First-principles data

At the DFT-PBEsol level, In4S2SeTe3 (Imm2, orthorhombic) shows an E_form of -0.24 eV atom⁻¹.

At the DFT (r2SCAN) level, FePt2Pd (Pmmm) shows an E_form of -0.24 eV atom⁻¹.

At the DFT-PBEsol level, B4AlP3As2 (Imm2, orthorhombic) shows an E_form of -0.19 eV atom⁻¹.

According to PET-OMAD-S (machine-learned potential), RbK2Tl3I6 (C2/m) has an E_form of -1.14 eV atom⁻¹.

At the vdW-DF2 level, Sn2HfS2Se4 (P3m1, trigonal) shows an E_form of -0.70 eV atom⁻¹.

At the r²SCAN+rVV10 level, SnZrTiS6 (R3, rhombohedral) shows an E_form of -1.28 eV atom⁻¹.

According to AM05, GaIn7P2As6 (Pmm2, orthorhombic) (remark: doubtful: it includes the strain energy of another functional's geometry) has an E_form of -0.24 eV atom⁻¹.

At the DFT-PBEsol level, Ga5CoSc (P4/mmm, tetragonal) shows an E_form of -0.50 eV atom⁻¹.

According to hybrid DFT (HSE06), Sn2CdPbSe4 (P2/m, monoclinic) has an E_form of -0.48 eV atom⁻¹.

At the MACE-MPA-0 (machine-learned potential) level, AgInAl2O4 (P-6m2) shows an E_form of -2.16 eV atom⁻¹.

At the DFT (LDA) level, Np3Te4 (I-43d, cubic) shows an E_form of -0.36 eV atom⁻¹.

According to PET-OMat-S (machine-learned potential), ZrS (F-43m) has an E_form of -0.97 eV atom⁻¹.

According to rev-vdW-DF2, TaNb2S3Se3 (P3m1) has an E_form of -1.00 eV atom⁻¹.

At the optPBE-vdW level, Sn5GeSi4 (Cm, monoclinic) (remark: doubtful: it includes the strain energy of another functional's geometry) shows an E_form of 0.15 eV atom⁻¹.

At the PET-MAD-S 1.6 (machine-learned potential) level, Rb2Ge2PAs (P3m1, trigonal) shows an E_form of -0.37 eV atom⁻¹.

At the BEEF-vdW level, PtAgMo (Cmmm, orthorhombic) shows an E_form of 0.13 eV atom⁻¹.